Calculated properties

TiSiC2 in P63mc, (10-10) surface, 11.2 Å film by GGA-PBE -> average nearest-neighbor distance 1.907 Å, geometric slab thickness excluding atomic radii 10.49 Å, smallest interatomic separation 1.790 Å
CuPt-ordered Ga2PAs in R3m by DFT-LDA -> calculated lowest direct band-gap energy E_dir 0.560 eV; vs observed: GaP0.5As0.5 (alloy, F-43m): smallest direct gap 2.04 eV (polycrystal, 1e+17 carriers per cm³, 300 K, electroreflectance)
HfReSi in P31m, neutral Hf-on-Re antisite, 27-atom cell, from the pure elements by PET-OMAD-S (machine-learned potential) -> E_f 1.26 eV
hexagonal ordered Ge1.5Si1.5N4 in P-6, no. 174, substitutional boron impurity at the silicon site, 1 out of 6 by GGA-PBE (remark: doubtful: the moment doesn't fit the electron count, so bands are partly filled on this k-mesh) -> net magnetic moment of the simulation cell (spin only) 0.779 μB, highest spin moment of any atom 0.114 μB
ZrSi2 in Cmcm, (001) surface, 9.1 Å film by GGA-PBEsol -> average nearest-neighbor distance 2.525 Å, geometric slab thickness excluding atomic radii 7.546 Å, smallest interatomic separation 2.365 Å
tetragonal Li3In in I4/mmm, no. 139 by r²SCAN -> N(E) within ~0.4 eV of E_F 0.349 states/eV per atom
monoclinic W2MoPtTe8 in Pm, no. 6 by r2SCAN+D3(BJ) -> N(E) within ~0.4 eV of E_F 0.433 states/eV per atom
wurtzite GaSb in P63mc, (11-20) surface, 4.3 Å film by PET-OMat-S (machine-learned potential) -> E_surf 0.36 J/m^2
(10-10) trigonal Ga3AlIn2N6 surface in P31m, no. 157, d_slab = 9.9 Å by PBE+D3(BJ) -> calculated lowest direct band-gap energy E_dir 1.251 eV
CoAg3 in Pm-3m by GGA-PBEsol -> B_0 130 GPa
HfZrC2 in R-3m, (10-10) surface, 3.8 Å film by GGA-PBEsol -> conduction band minimum below the vacuum level 3.25 eV
(11-20) hexagonal AlZr surface in P-6m2, no. 187, d_slab = 10.8 Å by optB86b-vdW -> N(E) within ~0.2 eV of E_F 0.795 states/eV per atom
(100) tetragonal In2AlP3 surface in I-4m2, no. 119, d_slab = 6.1 Å by GGA-PBEsol -> conduction band minimum below the vacuum level 4.89 eV
double perovskite Ba2NiMoO6 by r²SCAN -> calculated widest gap in the density of states around E_F 2.128 eV, calculated energy separation between the highest filled and lowest empty states 2.128 eV
InAlO3 in P63/mmc, Ge substituting for Al, 1 in 6 by PBE+D3(BJ) -> calculated widest gap in the density of states around E_F 1.554 eV, calculated energy separation between the highest filled and lowest empty states 0.000 eV
rhombohedral ScZnAlO4 in R3m, no. 160, neutral zinc vacancy, 28-site supercell, all Δμ = 0 relative to the elemental phases by PET-OMat-S (machine-learned potential) -> E_f 5.55 eV